First-principles data

Calculations on Cr2N (I41/amd) with r2SCAN with spin–orbit coupling yield a magnetocrystalline anisotropy constant of -0.26 MJ/m³ and a MAE of -0.028 meV per magnetic atom.

Calculations on Cr4N (I41md) with r2SCAN with spin–orbit coupling yield a magnetocrystalline anisotropy constant of 0.69 MJ/m³ and a MAE of 0.065 meV per magnetic atom.

With r2SCAN with spin–orbit coupling, we obtain for V6Cr5Ni (Immm) a magnetocrystalline anisotropy constant of 0.036 MJ/m³ and a MAE of 0.0031 meV per magnetic atom.

Calculations on YMnSi (P4/nmm) with r2SCAN with spin–orbit coupling yield a magnetocrystalline anisotropy constant of 0.28 MJ/m³ and a MAE of 0.10 meV per magnetic atom.

Calculations on Co₅Al (Cmmm) with r2SCAN with spin–orbit coupling yield a magnetocrystalline anisotropy constant of 0.42 MJ/m³, a MAE of 0.035 meV per magnetic atom, a μ₀H_K of 0.74 T, a magnetic hardness parameter κ of 0.51 and a theoretical maximum energy product of 400 kJ/m³.

With r2SCAN with spin–orbit coupling, we obtain for Ni₂Rh₃Ir₂ (P1̄) a magnetocrystalline anisotropy constant of 2.47 MJ/m³, a MAE of 0.70 meV per magnetic atom, a μ₀H_K of 23 T, a magnetic hardness parameter κ of 6.51 and a theoretical maximum energy product of 15 kJ/m³.

With r2SCAN with spin–orbit coupling, we obtain for VNiIr₂ (P4/mmm) a magnetocrystalline anisotropy constant of 1.18 MJ/m³, a MAE of 0.095 meV per magnetic atom and a spin-only magnetisation of 0.07 T.

With r2SCAN with spin–orbit coupling, we obtain for LaFe₆Si₆ (P6/mmm) a magnetocrystalline anisotropy constant of -0.29 MJ/m³ and a MAE of -0.054 meV per magnetic atom.

With r2SCAN with spin–orbit coupling, we obtain for FeCuGe (P4/nmm) a magnetocrystalline anisotropy constant of -0.057 MJ/m³ and a MAE of -0.014 meV per magnetic atom.

Calculations on CrFeIr (P6̄m2) with r2SCAN with spin–orbit coupling yield a magnetocrystalline anisotropy constant of 1.35 MJ/m³ and a MAE of 0.17 meV per magnetic atom.

With r2SCAN with spin–orbit coupling, we obtain for FeCoPt₃ (P2₁/m) a magnetocrystalline anisotropy constant of 0.81 MJ/m³, a MAE of 0.18 meV per magnetic atom, a μ₀H_K of 1.9 T, a magnetic hardness parameter κ of 0.95 and a theoretical maximum energy product of 224 kJ/m³.

Calculations on Co4NiRh2Pt2 (C2/m) with r2SCAN with spin–orbit coupling yield a magnetocrystalline anisotropy constant of 0.63 MJ/m³, a MAE of 0.090 meV per magnetic atom, a μ₀H_K of 1.3 T and a magnetic hardness parameter κ of 0.75.

Calculations on MnPt₆Zn (P4/mmm) with r2SCAN with spin–orbit coupling yield a magnetocrystalline anisotropy constant of -1.53 MJ/m³.

With r2SCAN with spin–orbit coupling, we obtain for TiTe (P6₃/mmc) a magnetocrystalline anisotropy constant of 0.80 MJ/m³ and a MAE of 0.23 meV per magnetic atom.

With r2SCAN with spin–orbit coupling, we obtain for MgTi₂CoIr₂Al₂ (P4̄m2) a magnetocrystalline anisotropy constant of -0.41 MJ/m³ and a MAE of -0.29 meV per magnetic atom.